[optB88-vdW//rev-vdW-DF2] H atom transfer from adsorbed CH2CC to the Al-terminated RuAl(100) surface, leaving CHCC* (remark: the same calculation in rev-vdW-DF2 missed its lab check): intrinsic activation energy of the surface step, from the adsorbed reactant = 1.41 eV
[optB88-vdW//rev-vdW-DF2] CHNH(ads) → CNH(ads) + H(ads) on the Ru(10-11) surface (remark: the same calculation in rev-vdW-DF2 missed its lab check): intrinsic activation energy of the surface step, from the adsorbed reactant = 0.83 eV
[RPBE//rev-vdW-DF2] elementary step cyclo[CH2CH2CH2CH2CH2CH2CH2CH]* → cyclo[CH2CH2CH2CH2CH2CH2CHCH]* + H* on the Ir(111) surface: intrinsic activation energy of the surface step, from the adsorbed reactant = 0.35 eV
[RPBE//rev-vdW-DF2] Cu(CH3)* → Cu* + CH3* on the Cu(111) surface: intrinsic activation energy of the surface step, from the adsorbed reactant = 0.71 eV